## the gas-phase dissociation MoO2Et → MoO2 + C2H5
r2SCAN-D4//ωB97X-D3(BJ) results
remark: not checked against measurements
D_0: 3.00 eV

## the gas-phase reaction CrO2(NH2)2 → CrO2(NH2) + NH2
a collision-limit estimate on CCSD(T)//PBE0-D3(BJ) results
remark: not checked against measurements; a large T1 diagnostic
log10 of an upper bound on the high-pressure rate constant in s⁻¹ at 200 °C: -11.4
log10 of an upper bound on the high-pressure rate constant in s⁻¹ at 300 °C: -6.2
log10 of an upper bound on the high-pressure rate constant in s⁻¹ at 400 °C: -2.7

## the reaction AlCl3F* → AlCl2F* + Cl* on Al-terminated RuAl(100)
rev-vdW-DF2 results
remark: this method missed its lab check
activation energy (Ea) relative to the adsorbed reactant state: 0.21 eV

## bare (100) surface of TiN, ordered monolayer of the sulfonic acid C12H26O3S (R-SO3H → RSO3* + ½ H2, R = dodecyl)
r2SCAN+rVV10 on rev-vdW-DF2 geometries results
remark: this kind of calculation missed its lab check
most favourable monolayer density in terms of energy per molecule (of 3.2, 3.74 and 4.48): 4.48 molecules/nm²

## interstitial Ag in amorphous Ru₇₀Ta₃₀, relaxed from the largest voids, site-averaged
RPBE on r2SCAN geometries results
remark: not checked against measurements; a learned potential made the glass
solution energy relative to bulk Ag: 1.46 eV
E_sol(TS) of the lowest-barrier hop, ref. bulk Ag: 3.13 eV

## Br-terminated Si(100)-(2×1) (one Br per dimer atom), one impact of a neutral 35 eV Ar atom, incident along the normal, aimed at a point 0.1 Å from the highest Si atom, on a line that passes 0.77 Å from Br 2.1 Å above the top and 0.10 Å from Si at the top, slab at 0 K, depths below the host's highest atom, negative above it
r2SCAN molecular dynamics results
remark: one trajectory, not a mean
increase in potential energy at t = 32.4 fs: 4.97 eV
increase in potential energy at t = 41 fs: 6.91 eV
increase in potential energy at t = 69.5 fs: 4.66 eV
increase in potential energy at t = 82.8 fs: 8.68 eV
increase in potential energy at t = 95.6 fs: 11.95 eV
increase in potential energy at t = 122.6 fs: 13.61 eV

## gas-phase oxidative addition Ru(chd)(CO)2 + SiH2Cl2 → Ru(SiH2Cl)(chd)Cl(CO)2, chd: 1,3-cyclohexadiene
ωB97X-D3(BJ) results
ΔS_rxn at 298 K and 1 bar: -174.9 J/(mol K)
change in zero-point energy on reaction: 5.0 kJ/mol

## reaction Rh(CO)⁺(g) → Rh⁺(g) + CO(g)
ωB97M-V//ωB97X-D3(BJ) results
remark: not checked against measurements; an atom's spin-orbit lowering may be too small
dissociation energy at 0 K: 1.57 eV

## IrAl (CsCl type) (1 1 1) APB, Ir-rich, displacement vector 1/2[1 1̄ 1]
DFT-PBEsol results
remark: not checked against measurements
antiphase boundary (APB) energy in equilibrium with elemental Al: 3.011 J m-2

## amorphous InGaZnO4 (cooled at 270 K/ps), O atom (bonded to 2 In, 1 Ga and 1 Zn; 2.74 Å from the defect) at an O vacancy (charge 0; the missing O was bonded to 2 In and 1 Ga; nearest metals In at 1.0 Å, In at 2.2 Å, Ga at 2.9 Å, Ga at 3.4 Å and Zn at 3.7 Å)
DFT (r2SCAN) results
remark: not checked against measurements; a learned potential made the glass; the structure isn't a minimum in HSE06; with the core hole its sign may differ
initial-state contribution to the O 1s binding energy shift from the average over O atoms in the defect-free film: 0.49 eV
O 1s binding energy shift in the initial-state approximation, relative to the same atom without the defect: 0.05 eV

## OH-covered a-SiO₂ with 4.1 OH nm⁻², reaction O-SiH2(NEt2)* → O-SiH3* + EtN=CHMe (β-hydride elimination; following O-H* + SiH2(NEt2)2 → O-SiH2(NEt2)* + HNEt2; the grafted Si is bonded to one O of the surface), surface cell area 1.45 nm²
ωB97M-V//r2SCAN+rVV10 with a CCSD(T) cluster correction results
remark: not checked against measurements; one patch of a glass that a learned potential made
reaction energy to the separated products: 2.19 eV
surface reaction energy excluding product desorption: 1.34 eV
E_des of the gaseous product: 0.85 eV

## adsorbate-free Ru (0001) facet, C atom (bonded to 2 H, N and C) of intact adsorbed BuNH2, surface concentration Γ = 0.99 nm⁻²
r2SCAN+rVV10 results
internuclear distance of the carbon-hydrogen bond: 1.10 Å
internuclear distance of the carbon-nitrogen bond: 1.48 Å
bond length d(C-C): 1.51 Å
perpendicular height above the outermost heavy atom of the adsorbate-free substrate: 3.1 Å

## SiH4 adsorbed on bare α-MoO3(010), coverage 0.77 per nm², intact
HSE06-D3//r2SCAN+rVV10 results
remark: not checked against measurements; at best metastable, as a reacted form is lower in r2SCAN+rVV10
adsorption energy (negative if bound): -0.23 eV

## O/Al(110) with 4.4 O atoms nm⁻² adsorbed on the originally clean surface, surface unit cell of 0.90 nm²
rev-vdW-DF2//r2SCAN+rVV10 results
remark: a rebuilt layer, which a real surface needn't reach; r2SCAN+rVV10 missed its lab check on level shifts
WF: 4.28 eV
ΔΦ relative to the unmodified surface: 0.02 eV

## Mg in place of one Rh atom 1.8 Å below the Rh(100) surface
rev-vdW-DF2 results
remark: this method missed its lab check on pure metals
Mg-for-Rh substitution energy vs. solid magnesium and rhodium: -0.78 eV
energy of segregation from the corresponding site 3.7 Å deep to this site (negative if favorable): -0.15 eV

## alpha-arsenic tritelluride, Siᵢ, Δμi = 0 for all elements, relative to the elemental phases
rev-vdW-DF2 with HSE06 band edges results
remark: a lower state may be missing; not checked against measurements
defect formation energy at mid-gap: 0.76 eV
q minimizing the formation energy E_f(q) at EF = Eg/2 above the VBM: 2 e